With mBJ, we obtain for CaHF (space group P4/nmm) a photon energy at which the absorption coefficient reaches 10 μm⁻¹ of 6.542 eV, an optical reflectivity at a wavelength of 589 nm of 4.188 %, an index of refraction at 589 nm of 1.515, an extinction coefficient at 589 nm of 0.000, an index of refraction at 193 nm of 1.977 and an extinction coefficient at 193 nm of 0.069. Calculations on VGa4 (space group Im-3m, #229) with TM (remark: doubtful: it includes the strain energy of another functional's geometry) yield an E_f of -0.04 eV/atom.